Simulation summary

formula  symmetry  theory  computed bandgap energy [eV]
La8CoPd3 intermetallic  R-3m, rhombohedral  r²SCAN  0.00